Calculated properties

| Crystal | Space group | Case | Functional | Remark | Result |
|---|---|---|---|---|---|
| amorphous gallium zinc oxide with an atomic Ga:Zn ratio of 1:5 | - | Zn atom (neighbours O at 1.92 and 2.05 Å; H at 1.77 Å; nearest metal Zn at 2.35 Å; 1.53 Å from the defect) at an O vacancy with one H 2.6 Å away (charge -1; as H on metal; the missing O was bonded to 1 Ga and 2 Zn; the metals nearest to the vacant site are Zn at 1.4 Å, Zn at 1.5 Å, Zn at 1.8 Å, Ga at 2.5 Å and Zn at 2.9 Å) | LAK ΔSCF on r²SCAN geometries | not checked against measurements; a learned potential made the glass; it may ionize in a larger cell; metals trap two of the electrons, and in HSE06 such forms are almost never as stable as charge +1; without the cell's charged background, about 0.2 eV higher per unit of positive charge | core-level Zn 2p binding-energy shift (relative to its element's mean in the defect-free film) 0.37 eV |
| thermal ALD of ZrAl3 on Al-terminated D0₂₃-ZrAl3(110) from ZrF4, then Al(CH3)3, then H2 | - | doses: 10 Pa for 2 s then 100 Pa for 10 s then 100 Pa for 10 s, with 5 s purges | a mean-field microkinetic model on r²SCAN+rVV10//rev-vdW-DF2 (worse than guessing on published processes) | this model missed its lab check; saturation is unsure, as dense layers rebuild the surface; no growth of ZrAl3, with solid ZrC favoured; that may be false, as this functional puts deposition too far uphill | net Al growth per cycle (100 °C) 0.00 atoms/nm²; net Zr growth per cycle (100 °C) 0.00 atoms/nm² |
| reaction Ru(Me-amd)2(CO)2(g) + 17/2 O2(g) → Ru(s) + 6 CO2(g) + 4 HCN(g) + 7 H2O(g) | - | Me-amd: N,N'-dimethylacetamidinate | ωB97M(2) with measured sublimation enthalpies | the same calculation in ωB97M-V missed its lab check | reaction enthalpy at 298 K -32.62 eV |
| cubic OsAl | Pm-3m | titanium substitutional on osmium (TiOs) | RPBE on r²SCAN geometries | not checked against measurements | solution energy (against bulk Ti and bulk Os) -0.21 eV |
| the gas-phase ligand exchange Mo(CH2CHCH2)4 + Si2H6 → MoH(CH2CHCH2)3 + CH2CHCH2SiH2SiH3 | - | - | ωB97X-D3(BJ) | - | Mo-H distance (new bond in the first product) 1.68 Å; Mo-H Mayer bond order (new bond in the first product) 0.90; Hirshfeld charge on the Mo in the first product 0.49 e; Si-C distance (new bond in the second product) 1.89 Å; Si-C Mayer bond order (new bond in the second product) 1.04; Hirshfeld charge on the Si at the reaction site in the second product 0.23 e |
| interstitial O in the subsurface of Si-terminated tetragonal MoSi2(112) | - | least strongly bound atom of the O adlayer (9.7 nm⁻², 8 per cell), lowest-energy site at a depth of up to 2.15 Å, other adatoms remaining on the surface | r²SCAN+rVV10 on rescaled rev-vdW-DF2 geometries | the same calculation in rev-vdW-DF2 missed its lab check on pure metals; the layer reconstructs the surface, and other reconstructions may be lower; a whole plane shifted sideways, so it may depend on the slab's size; metastable, as a structure with a displaced host atom lies over 1 eV lower; reference state: metastable, as a structure with another adatom moved lies lower | energy relative to O on the surface 1.10 eV |
| amorphous In-Zn oxide (In:Zn = 1:2) | - | In atom (bonded to 5 O; 2.46 Å from the defect) at interstitial H (charge +1; as a hydroxyl; nearest metals Zn at 2.2 Å, In at 2.5 Å, In at 2.7 Å, Zn at 2.8 Å and Zn at 2.9 Å) | r²SCAN | not checked against measurements; a learned potential made the glass; without the cell's charged background, about 0.2 eV higher per unit of positive charge; with the core hole its sign may differ | initial-state In 1s binding-energy shift (relative to its element's mean in the defect-free film) 0.12 eV; initial-state In 1s binding-energy shift (relative to the same atom without the defect) -0.04 eV |
| amorphous In-Zn oxide (In:Zn = 1:1) | - | O atom (bonded to 2 In and 1 Zn; 3.29 Å from the defect) at interstitial H (charge -1; as H on metal; nearest metals In at 1.8 Å, In at 2.7 Å, Zn at 2.9 Å, In at 2.9 Å and Zn at 3.5 Å) | LAK on r²SCAN geometries | such values missed their lab check; a learned potential made the glass; the structure isn't a minimum in HSE06; usually not the lowest form at this charge | quadrupole coupling C_Q of ¹⁷O 4.91 MHz |
| monoclinic hafnium oxide | - | carbon-indium pair (CO–InHf), charge 0, spin 1/2, on the O site with 3 Hf at a mean 2.08 Å, about C1 symmetry, nucleus: O with 2 Hf at 1.98 to 2.05 Å and 1 In at 2.16 Å, 2.78 Å from the atom with the most spin | HSE06 | - | isotropic ¹⁷O hyperfine coupling a -13.0 MHz; axial ¹⁷O hyperfine coupling b (A∥ = a + 2b) -2.76 MHz; quadrupole coupling eQVzz/h of ¹⁷O -1.04 MHz; field-gradient asymmetry η 0.53; net spin on the atom (in its Voronoi cell) 0.019 electrons; net s spin on the atom (in its PAW sphere) 0.002 electrons |
| SiO2(101) (α-cristobalite, single SiOH: 4.9 nm⁻²) | - | N atom (in C4H13N2O3Si; bonded to 2 C and Si; accepting an H bond from O) of the adsorbed product of the step O-SiH(NMe2)2* + O3 → O-Si(NMe2)2(OOOH)* (earlier: SiH(NMe2)3 binds at O-H and loses NMe2 as HNMe2), at a coverage of 0.61/nm² | r²SCAN on r²SCAN+rVV10 geometries | the product may have lower forms | Bader charge of N (ground state) -1.54 e; Bader charge of N (with the core hole, counting its charge) -1.33 e; adsorbate's gain of Bader electrons with the core hole (which overstates the charge transfer) 0.12 |
| elementary step MoO2Br2* + B* ⟶ MoO2Br* + BBr* on B-precovered Mo(110) at 23.2 B per nm² | - | simulation cell of 1.12 nm² in the surface plane | rev-vdW-DF2 | this method missed its lab check on clean surfaces' barriers | energy of the transition state less that on the clean surface, both relative to the gas 2.32 eV |
| CdSe | P63mc | Br on Se's site at the I2 stacking fault on (0001), charge +1 | HSE06 on r²SCAN geometries (VASP) | not checked against measurements; uncertain by about 0.01 eV from the potential step across the fault | segregation energy (on the site nearest the fault plane, negative if bound, from the side of the polar fault on which the guest's energy is lower) 0.021 eV; segregation energy (on the lowest site near the fault, negative if bound, from the side of the polar fault on which the guest's energy is lower) -0.003 eV |
| acid hydrolysis of the Si–H bond in SiF3-H by aqueous H3O⁺ | - | plus 3 explicit H2O, etchant conc. 1 M, proceeding associatively | r²SCAN-D4/SMD//B3LYP-D4 | this method missed its lab check; probably too high, as the hydronium must stay beside the bond | Gibbs energy barrier at 25 °C (largest rise from the reactants or any minimum reached first) 88.3 kJ/mol; log10 of the Eyring rate per bond in s⁻¹ (25 °C, 1 mol/L of etchant) -2.7 |
| amorphous phase of GeS2 | - | reaction S-S + H2O → S-OH + H-S of one molecule with one S-S bond, one bond chosen as typical (2.05 Å), attacked S coordinated by 1 S and 1 Ge, leaving S by 1 S and 1 Ge, angle to the bond 101° | transition-state theory on r²SCAN+rVV10 | not checked against measurements; a learned potential made the glass; the highest of 2 saddles; no tunnelling or back reaction | log10 of the prefactor in s⁻¹ (including the zero-point term, 900 °C) 12.5 |
| zinc-blende gallium phosphide | F-43m | zinc interstitial defect (Zn_i), charge state +2 | HSE06 (partly with r²SCAN force constants) + T-matrix | not checked against measurements; the defect's scattering is probably a little low; a charged defect's resonance can depend on the cell's size | lowest resonant phonon-scattering frequency (sharp or broad, from the scattering phase shifts) 4.2 THz |
| the reaction NH3* → NH2* + H* on Ir(111) precovered with 1.9 (Cp) per nm² | - | 1.61 nm² cell | rev-vdW-DF2 | not checked against measurements; the layer rearranges into a lower form than its reference; the layer has a lower arrangement that the search missed | reaction energy (each species adsorbed separately) 0.24 eV |